Calculated properties

Calculations on tetragonal Zr-Au-In compound Zr3AuIn2(0 0 1) (space group P4/mmm, #123) (terminated by In over Zr and In) with DFT-r2SCAN yield an electron work function of 4.11 eV.

Calculations on rock-salt cerium(III) nitride(1 1 0) (terminated by half a plane of CeN over CeN) with DFT-r2SCAN yield an electron work function of 1.90 eV.

Calculations on the (001) surface of EuPtAs (space group I41md) (ending in half a plane of Pt over As) with DFT-r2SCAN yield an electron work function of 5.04 eV.

With DFT-r2SCAN, we obtain for the (0001) surface of TaMn2 (space group P63/mmc) (ending in 3 Mn over Ta) an electron work function of 4.26 eV.

Calculations on L10 PdZn(1 0 0) (space group P4/mmm, #123) (terminated by Zn over Pd) with DFT-r2SCAN yield an electron work function of 3.38 eV.

Calculations on the (10-11) surface of Sc3N2 (space group P-3m1) (ending in Sc over N) with DFT-r2SCAN yield an electron work function of 3.02 eV.

Calculations on the (001) surface of HfZrMnRh (space group P4mm) (ending in Rh over Hf) with DFT-r2SCAN yield an electron work function of 3.91 eV.

With DFT-r2SCAN, we obtain for the (10-11) surface of L11 PtAg (space group R-3m) (ending in Pt over Ag) an electron work function of 5.17 eV.

With DFT-r2SCAN, we obtain for spinel Ni3O4(3 1 1) (terminated by O (out of 3 O) over Ni) an electron work function of 5.85 eV.

Calculations on monoclinic Zr-Co-In compound Zr4Co2In5(1 0 0) (space group P2/m, #10) (terminated by Zr over Zr and In) with DFT-r2SCAN yield an electron work function of 3.65 eV.

Calculations on orthorhombic titanium ruthenium silicide TiRuSi(1 1 0) (space group Ima2, #46) (terminated by half a plane of Ru over Ti) with DFT-r2SCAN yield an electron work function of 3.86 eV.

Calculations on the (101) surface of BaLa5Te8 (space group I-4) (ending in half a plane of Te over Ba) with r2SCAN+rVV10 yield an electron work function of 3.23 eV.

With r2SCAN+U, we obtain for the (103) surface of BaLuCuFeO5 (space group P4mm) (ending in half a plane of O over Ba, O and Fe) an electron work function of 4.56 eV.

Calculations on cubic Mg-Ag-Zn compound MgAg2Zn(1 1 1) (space group Fm-3m, #225) (terminated by half a plane of Mg over Ag) with DFT-r2SCAN yield an electron work function of 3.65 eV.

With DFT-r2SCAN, we obtain for the (001) surface of YAu (space group Cmcm) (ending in YAu over YAu) an electron work function of 3.41 eV.

With DFT-r2SCAN, we obtain for the (100) surface of AgPSe (space group Pnma) (ending in Se over Ag) an electron work function of 4.56 eV.

Calculations on tetragonal PrOsPO(1 0 0) (space group P4/nmm, #129) (terminated by PrOsPO over PrOsPO) with DFT-r2SCAN yield an electron work function of 3.94 eV.

Calculations on the (2-1-13) surface of Zr2Te3 (space group R-3) (ending in 2 Te over Zr3Te2) with r2SCAN+rVV10 yield an electron work function of 4.44 eV.

With DFT-r2SCAN, we obtain for the (100) surface of MgNi3C (space group Pm-3m) (ending in MgNi over Ni2C) an electron work function of 4.15 eV.

With DFT-r2SCAN, we obtain for the (110) surface of AuSn (space group P21/m) (ending in AuSn over AuSn) an electron work function of 4.37 eV.

Experiment gives VSi2 (P6222) a work function of 3.2 eV (298 K). Calculations on the (10-10) surface of C40 VSi2 (space group P6222) (ending in 2 Si over Si) with DFT-r2SCAN yield an electron work function of 4.41 eV.

Calculations on the (111) surface of ScCu4Sn (space group F-43m) (ending in Sn over Cu) with DFT-r2SCAN yield an electron work function of 4.35 eV.

With DFT-r2SCAN, we obtain for tetragonal Y-Sc-Al compound Y3ScAl4(0 0 1) (space group P4/mmm, #123) (terminated by Al over Sc) an electron work function of 4.11 eV.

Calculations on the (10-10) surface of LuCuIn (space group P-62m) (ending in In over Cu) with DFT-r2SCAN yield an electron work function of 4.39 eV.

With DFT-r2SCAN, we obtain for tetragonal lanthanum palladium platinum boride La2Pd4Pt2B(0 0 1) (space group I4/mmm, #139) (terminated by Pd4B over La2Pt2) an electron work function of 4.77 eV.

With DFT-r2SCAN, we obtain for the (110) surface of GdBe13 (space group Fm-3c) (ending in Be over 2 Be) an electron work function of 5.15 eV.

With DFT-r2SCAN, we obtain for hexagonal Ca-Pd compound CaPd5(10-10) (space group P6/mmm, #191) (terminated by Pd over 2 Pd) an electron work function of 5.27 eV.

With DFT-r2SCAN, we obtain for orthorhombic Ca-Ir-Zn compound CaIrZn2(0 0 1) (space group Cmcm, #63) (terminated by Zn over CaIr) an electron work function of 4.04 eV.

Calculations on Cu3Au-type HfIr3(1 1 0) (terminated by HfIr over 2 Ir) with DFT-r2SCAN yield an electron work function of 4.02 eV.

With DFT-r2SCAN, we obtain for the (110) surface of Zr4Fe4Si7 (space group I4/mmm) (ending in half a plane of Si over half a plane of Fe, half a plane of Si and 2 Si) an electron work function of 4.62 eV.

With DFT-r2SCAN, we obtain for orthorhombic Ba-Ag compound BaAg(1 0 0) (space group Pnma, #62) (terminated by Ba over Ag) an electron work function of 2.09 eV.

With r2SCAN+rVV10, we obtain for tetragonal barium bismuth oxide Ba10Bi4O3(0 0 1) (space group I4/mmm, #139) (terminated by Ba2O over BaBi) an electron work function of 2.83 eV.